* C18H30O2 in P-1, no. 2: r2SCAN+rVV10 bulk over shear modulus 1.92, longitudinal sound speed 4.09 km/s, transverse sound speed 2.27 km/s, mean sound speed 2.52 km/s, Debye temperature 379 K, minimum lattice thermal conductivity 1.2 W/(m K)